First-principles data

Formula & Symmetry & Theory & Calculated excess of the least direct gap over the band gap, by the optimally tuned hybrid [eV] \\
\hline
HfIn2F6 & P-3m1 & an optimally tuned hybrid (PBE-based, with a spin-orbit correction) & 1.09 \\
Sn2SrBa3O6 & P-3m1 & an optimally tuned hybrid (PBE-based, with a spin-orbit correction) & 0.36 \\